Computed values

[r²SCAN] monoclinic double perovskite NbO6Sr2Yb: quadrupole coupling size (Nb) = 10.1 MHz, highest NQR line (Nb) = 1.59 MHz
[r²SCAN] orthorhombic CoMn4Ru in Cmmm: quadrupole coupling size (Ru) = 18.6 MHz, highest NQR line (Ru) = 5.13 MHz
[r²SCAN] tetragonal ordered Hf0.5Zr0.5O2 in P-4m2: quadrupole coupling size (Zr) = 24.1 MHz, highest NQR line (Zr) = 7.24 MHz
[r2SCAN+rVV10] rhombohedral Cs3CuK2Sb2 in R-3m: quadrupole coupling size (Cu) = 48.6 MHz, highest NQR line (Cu) = 24.3 MHz, field gradient Vzz (Sb) = 1.63 ×10²¹ V/m², field gradient's asymmetry (Sb) = 0.00, quadrupole coupling size (Sb) = 21.5 MHz, highest NQR line (Sb) = 6.44 MHz
[r²SCAN] orthorhombic AlLa3MgO8Sr in Amm2: quadrupole coupling size (Mg) = 11.1 MHz, highest NQR line (Mg) = 3.34 MHz, field gradient Vzz (Al) = 3.46 ×10²¹ V/m², field gradient's asymmetry (Al) = 0.02, quadrupole coupling size (Al) = 12.2 MHz, highest NQR line (Al) = 3.67 MHz
[r²SCAN] monoclinic Na3S6SbSc2 in C2/m: quadrupole coupling size (Sb) = 32.4 MHz, highest NQR line (Sb) = 9.69 MHz
[r2SCAN+U+rVV10] trigonal I6NaRbV in P312: quadrupole coupling size (Na) = 0.484 MHz, highest NQR line (Na) = 0.242 MHz, field gradient Vzz (V) = -7.69 ×10²¹ V/m², field gradient's asymmetry (V) = 0.00, quadrupole coupling size (V) = 9.67 MHz, highest NQR line (V) = 2.07 MHz
[r2SCAN+rVV10] trigonal BSTa in P-3m1: quadrupole coupling size (B) = 0.378 MHz, highest NQR line (B) = 0.189 MHz, field gradient Vzz (S) = -2.71 ×10²¹ V/m², field gradient's asymmetry (S) = 0.00, quadrupole coupling size (S) = 4.55 MHz, highest NQR line (S) = 2.28 MHz
[r²SCAN] hexagonal PdZnZr in P-62m: quadrupole coupling size (Zn) = 3.66 MHz, highest NQR line (Zn) = 0.969 MHz
[r²SCAN] tetragonal Bi2ClO4Pr in P4/mmm: quadrupole coupling size (O) = 4.74 MHz, highest NQR line (O) = 1.27 MHz, field gradient Vzz (Cl) = -0.58 ×10²¹ V/m², field gradient's asymmetry (Cl) = 0.00, quadrupole coupling size (Cl) = 1.14 MHz, highest NQR line (Cl) = 0.571 MHz
[r²SCAN] La2Ag3In4Al in P-4m2: quadrupole coupling size (Al) = 4.80 MHz, highest NQR line (Al) = 1.44 MHz
[r²SCAN] rhombohedral Au6GaSr in R-3m: quadrupole coupling size (Ga) = 65.5 MHz, highest NQR line (Ga) = 32.8 MHz
[r²SCAN] orthorhombic MoNb3Ru2 in Cmmm: quadrupole coupling size (Ru) = 47.4 MHz, highest NQR line (Ru) = 14.2 MHz
[r²SCAN] trigonal NiSr2Zn6 in P-3m1: quadrupole coupling size (Ni) = 3.28 MHz, highest NQR line (Ni) = 1.64 MHz, field gradient Vzz (Zn) = -3.50 ×10²¹ V/m², field gradient's asymmetry (Zn) = 0.25, quadrupole coupling size (Zn) = 10.3 MHz, highest NQR line (Zn) = 3.06 MHz
[r²SCAN] hexagonal Co2NiSc3Sn3 in P-62m: quadrupole coupling size (Co) = 84.7 MHz, highest NQR line (Co) = 18.1 MHz, field gradient Vzz (Ni) = 4.84 ×10²¹ V/m², field gradient's asymmetry (Ni) = 0.00, quadrupole coupling size (Ni) = 19.0 MHz, highest NQR line (Ni) = 9.49 MHz
[r²SCAN] orthorhombic CoNiRh in Imm2: quadrupole coupling size (Ni) = 6.55 MHz, highest NQR line (Ni) = 3.29 MHz, field gradient Vzz (Rh) = -1.72 ×10²¹ V/m², field gradient's asymmetry (Rh) = 0.90
[r²SCAN] Rh3GeB in P4/mbm: quadrupole coupling size (B) = 0.132 MHz, highest NQR line (B) = 0.066 MHz
[r2SCAN+rVV10] Sr2OIF in Cmme: quadrupole coupling size (O) = 1.01 MHz, highest NQR line (O) = 0.281 MHz, field gradient Vzz (I) = -4.86 ×10²¹ V/m², field gradient's asymmetry (I) = 0.18, quadrupole coupling size (I) = 80.8 MHz, highest NQR line (I) = 24.1 MHz
[r2SCAN+rVV10] monoclinic LaO3Sb in P2_1/m: quadrupole coupling size (Sb) = 475 MHz, highest NQR line (Sb) = 142 MHz
[r2SCAN+rVV10] hexagonal AuCuNa2Te2 in P-6m2: quadrupole coupling size (Cu) = 31.3 MHz, highest NQR line (Cu) = 15.6 MHz
[r2SCAN+rVV10] monoclinic C8H20AuClN4O2 in C2/c: quadrupole coupling size (Cl) = 5.32 MHz, highest NQR line (Cl) = 2.94 MHz
[r²SCAN] tetragonal CrPZr in P4/nmm: quadrupole coupling size (Cr) = 5.82 MHz, highest NQR line (Cr) = 2.91 MHz, field gradient Vzz (P) = 1.50 ×10²¹ V/m², field gradient's asymmetry (P) = 0.00
[r²SCAN] tetragonal Ge4Mg3Sr2Zn in P-4m2: quadrupole coupling size (Zn) = 0.403 MHz, highest NQR line (Zn) = 0.121 MHz
[r2SCAN+rVV10] tetragonal Ba2S4Zr in I4/mmm: quadrupole coupling size (Zr) = 3.10 MHz, highest NQR line (Zr) = 0.931 MHz